[r2SCAN meta-GGA] hexagonal-diamond Ge (space group P63/mmc), at 600 K: lattice thermal conductivity = 23 W/m-K, isotopically pure lattice thermal conductivity = 25 W/m-K, lattice thermal conductivity κL for 100 nm grains = 11 W/m-K, lattice contribution to the thermal diffusivity = 13 mm²/s, volumetric heat capacity at constant volume = 1.78 MJ/(m³ K), mode-heat-capacity-weighted average anharmonic linewidth as a percentage of frequency = 1.0
[r2SCAN+rVV10] vacancy-ordered double perovskite cesium hexabromoplatinate, at T = 300 K: lattice thermal conductivity = 0.62 W/m-K, isotopically pure lattice thermal conductivity = 0.62 W/m-K, lattice thermal conductivity κL for 100 nm grains = 0.53 W/m-K, lattice contribution to the thermal diffusivity = 0.51 mm²/s, volumetric heat capacity at constant volume = 1.22 MJ/(m³ K), mode-heat-capacity-weighted average anharmonic linewidth as a percentage of frequency = 4.1
[r2SCAN+rVV10] Mo1 S1 Te1 (space group No. 160), at T = 300 K: lattice thermal conductivity = 29 W/m-K, isotopically pure lattice thermal conductivity = 33 W/m-K, lattice thermal conductivity κL for 100 nm grains = 13 W/m-K, lattice contribution to the thermal diffusivity = 17 mm²/s, volumetric heat capacity at constant volume = 1.74 MJ/(m³ K), mode-heat-capacity-weighted average anharmonic linewidth as a percentage of frequency = 0.30
[r2SCAN meta-GGA] As1 Au1 O4 (space group No. 15), at T = 300 K: a-axis phonon thermal conductivity κph = 12 W/m-K, b-direction phonon thermal conductivity kph = 4.0 W/m-K, c-axis lattice thermal conductivity = 10 W/m-K
[r2SCAN meta-GGA] Ca3 In1 P3 (space group No. 62), at T = 300 K: lattice thermal conductivity = 2.2 W/m-K, isotopically pure lattice thermal conductivity = 2.3 W/m-K, lattice thermal conductivity κL for 100 nm grains = 1.7 W/m-K, lattice contribution to the thermal diffusivity = 1.4 mm²/s, volumetric heat capacity at constant volume = 1.59 MJ/(m³ K), mode-heat-capacity-weighted average anharmonic linewidth as a percentage of frequency = 1.9
[r2SCAN meta-GGA] Ca4 F1 O12 P3 Sr1 (space group No. 173), at T = 600 K: a-axis phonon thermal conductivity κph = 1.1 W/m-K, b-direction phonon thermal conductivity kph = 1.1 W/m-K, c-axis lattice thermal conductivity = 1.1 W/m-K
[r2SCAN meta-GGA] Sr3Pt2O6 (space group C2/c), at 600 K: a-axis phonon thermal conductivity κph = 2.9 W/m-K, b-direction phonon thermal conductivity kph = 1.7 W/m-K, c-axis lattice thermal conductivity = 2.8 W/m-K
[r2SCAN meta-GGA] strontium gallate (space group No. 14), at T = 300 K: a-axis phonon thermal conductivity κph = 1.5 W/m-K, b-direction phonon thermal conductivity kph = 1.6 W/m-K, c-axis lattice thermal conductivity = 1.5 W/m-K
[r2SCAN meta-GGA] scheelite-type holmium orthovanadate, at T = 300 K: a-axis phonon thermal conductivity κph = 7.1 W/m-K, b-direction phonon thermal conductivity kph = 7.1 W/m-K, c-axis lattice thermal conductivity = 5.8 W/m-K
[r2SCAN meta-GGA] Br1 In5 S5 (space group No. 31), at T = 300 K: lattice thermal conductivity = 0.59 W/m-K, isotopically pure lattice thermal conductivity = 0.59 W/m-K, lattice thermal conductivity κL for 100 nm grains = 0.54 W/m-K, lattice contribution to the thermal diffusivity = 0.37 mm²/s, volumetric heat capacity at constant volume = 1.57 MJ/(m³ K), mode-heat-capacity-weighted average anharmonic linewidth as a percentage of frequency = 5.2
[r2SCAN+U] Sr6MnIn(BO3)6 (space group P-1), at 600 K: a-axis phonon thermal conductivity κph = 1.5 W/m-K, b-direction phonon thermal conductivity kph = 1.4 W/m-K, c-axis lattice thermal conductivity = 1.3 W/m-K
[r2SCAN meta-GGA] Mn1 S2 Se2 V2 (space group No. 12), at T = 300 K: lattice thermal conductivity = 3.9 W/m-K, isotopically pure lattice thermal conductivity = 3.9 W/m-K, lattice thermal conductivity κL for 100 nm grains = 2.9 W/m-K, lattice contribution to the thermal diffusivity = 1.9 mm²/s, volumetric heat capacity at constant volume = 2.06 MJ/(m³ K), mode-heat-capacity-weighted average anharmonic linewidth as a percentage of frequency = 2.2